Compound  Symmetry  Case  Functional  Remark  Result
rhombohedral yttrium aluminum antimonide (Y3AlSb4)  No. 160  -  SevenNet-0 (machine-learned potential)  -  VRH shear modulus G 6.11 GPa; VRH Young's modulus 17.40 GPa; C11 44.81 GPa; C12 28.92 GPa; C13 34.62 GPa; C33 65.71 GPa
cubic GeF4  No. 217  at 2 GPa  HSE06+D3  without LO-TO splitting  ω_max(Γ) 762 cm⁻¹